SrAg6Zn6 (Immm) was studied in r2SCAN meta-GGA, where its calculated energy gap equals 0.00 eV.

Cs2ZnSiTe4 (Fddd) was studied in r2SCAN+rVV10, where its Te 5s-band center vs. VBM (occupied states) equals -10.36 eV, its electron occupation of the 5p subshell per tellurium atom equals 4.7 and its Te 5p-band center vs. VBM (occupied states) equals -1.73 eV.

The Mössbauer signal from 121Sb nuclei in Sr6Sb3O2 (I4/mmm) was studied in r2SCAN+rVV10, where its average isomer shift relative to InSb equals 1.19 mm/s.

SrScCu2 (P4/mmm) was studied in r2SCAN meta-GGA, where its ρ × λ (worst axis) equals 14.7 ×10⁻¹⁶ Ω m².

Tb6PuO12 (R-3) was studied in r2SCAN meta-GGA, where its V/N equals 14.2 Å³ per atom.

Within r2SCAN+rVV10, Sc2Cl3 (C2/m) is found to have a mean Bader charge on scandium atoms of 1.14 e and a mean Bader charge on chlorine atoms of -0.76 e.

Within r2SCAN meta-GGA, Hf3Ir3GaGe2 (P-62m) is found to have a colour parameter L* of 75, a colour parameter a* of 3, a color parameter b* of 1 and a C* of 3.

C6H10N2Na2O10S2Zn (P2_1/c) was studied in r2SCAN+rVV10 shifted to the HSE06 gap, where its direct absorption onset at α = 1 μm⁻¹ equals 6.46 eV, its calculated absorption onset relative to the band gap equals 0.30 eV, its direct absorption onset at α = 10 μm⁻¹ equals 7.50 eV, its direct-transition absorption coefficient α(589 nm) equals 0.00 per μm and its ideal solar cell efficiency η (thickness L = 0.5 μm, direct absorption) equals 0.0 %.

Within r2SCAN+rVV10, C11H8BrN3O (P-1) is found to have a mean C Bader volume of 9.3 Å³, a mean H Bader volume of 5.8 Å³, a mean O Bader volume of 18.5 Å³, a mean N Bader volume of 15.0 Å³ and a mean Br Bader volume of 34.8 Å³.

Ca2InSbO6 (P21/c) was studied in r2SCAN meta-GGA, where its C11 equals 248 GPa, its C12 equals 115 GPa, its C13 equals 99.3 GPa, its C22 equals 284 GPa, its C23 equals 102 GPa and its C33 equals 257 GPa.

CaVO3 (P-1) was studied in r2SCAN+U, where its Curie temperature (Tc) equals 30 K, its mean-field ordering temperature equals 78 K, its paramagnetic Curie–Weiss temperature equals 78 K, its magnon energy bandwidth equals 77 meV, its spin wave stiffness D equals 29 meV Å² and its magnetic exchange stiffness (A_ex) equals 0.20 pJ/m.

Within r2SCAN+rVV10, C6H11Cl13N2Zn6 (C2) is found to have a splitting of the top two valence bands of 0.01 eV.

Within r2SCAN meta-GGA, NiIr2Sn4 (R-3m) is found to have a principal component of the electric field gradient at the nickel site of -5.38 ×10²¹ V/m², an asymmetry parameter of the electric field gradient at Ni of 0.00, a Ni quadrupolar coupling magnitude of 21.1 MHz and a highest NQR transition frequency for Ni of 10.5 MHz.

C14H12F2MnO6 (P2_1/c) was studied in r2SCAN+rVV10, where its C44 equals 9.5 GPa, its C55 equals 13.4 GPa, its C66 equals 3.1 GPa, its C15 equals 12.6 GPa, its C25 equals 2.9 GPa and its C35 equals 5.6 GPa.

Ta4AlC2P (P-6m2) was studied in r2SCAN meta-GGA, where its optical dielectric constant (real part, 633 nm) equals 5.6 and its imaginary part of the relative permittivity at 633 nm equals 18.

Within r2SCAN meta-GGA, Zr2O (P-31m) is found to have a N(E_F) of 0.33 per eV per atom.

Within r2SCAN meta-GGA, Ni6GaGe (Fm-3m) is found to have a C11 of 303 GPa, a C12 of 162 GPa and a C44 of 125 GPa.

Rb3KOs2O8 (P-3m1) was studied in HSE06 hybrid DFT, where its calculated energy gap equals 2.50 eV.

CsMgVI6 (C2) was studied in HSE06 hybrid DFT, where its calculated E_g^dir equals 1.96 eV and its calculated band-gap energy (incl. SOC) equals 1.60 eV.

Sc6Ni2In (Immm) was studied in r2SCAN meta-GGA, where its E_form equals -0.39 eV atom⁻¹.

YAuS2 (C2/c) was studied in r2SCAN meta-GGA, where its r2SCAN gap without SOC equals 1.67 eV.

Within HSE06 hybrid DFT, Sr6FeTi3O14 (P4mm) is found to have a calculated energy gap of 0.00 eV.

Within r2SCAN meta-GGA, K2NiCr2Se6 (C2/m) is found to have a separation of the two highest valence bands in the VBM spin channel of 0.00 eV.

Ti6AuSb (Pm-3) was studied in r2SCAN meta-GGA, where its magnitude of m_s(Ti) with SOC equals 0.18 μB.

Within r2SCAN+rVV10, LaAgSn2Se4 (P2/m) is found to have a mean Ag Bader volume of 21.3 Å³, a mean La Bader volume of 22.0 Å³, a mean Sn Bader volume of 23.5 Å³ and a mean Se Bader volume of 30.9 Å³.

Within r2SCAN+rVV10, Th4GeAsTe2 (P2/m) is found to have a ρ × λ (worst axis) of 23.5 ×10⁻¹⁶ Ω m².

PuCl3 (R-3) was studied in r2SCAN+rVV10, where its first-neighbor distance r(Pu–Cl) equals 2.72 Å.

Within r2SCAN+rVV10, Ba2Ti3S8 (C2/m) is found to have a V/N of 24.6 Å³ per atom.

LaCo5P2 (Immm) was studied in r2SCAN meta-GGA, where its V/N equals 13.1 Å³ per atom.

MgAl2Cl8 (C2/c) was studied in r2SCAN+rVV10, where its conduction-band effective mass equals 0.47 m_e.

Within r2SCAN meta-GGA, Y6Ga2S3 (C2/m) is found to have a reflectivity for light of wavelength 450 nm of 36 %, a reflectivity for light of wavelength 550 nm of 41 %, a reflectivity for light of wavelength 633 nm of 45 % and a reflectivity for light of wavelength 650 nm of 45 %.

PdAlSi (F-43m) was studied in r2SCAN meta-GGA, where its electron occupation of the 4d subshell per palladium atom equals 9.3, its centre of gravity of the occupied Pd 4d states with respect to the Fermi energy equals -4.67 eV, its electron occupation of the 3p subshell per aluminum atom equals 2.0, its centre of gravity of the occupied Al 3p states with respect to the Fermi energy equals -4.21 eV, its electron occupation of the 3p subshell per silicon atom equals 2.8 and its centre of gravity of the occupied Si 3p states with respect to the Fermi energy equals -3.63 eV.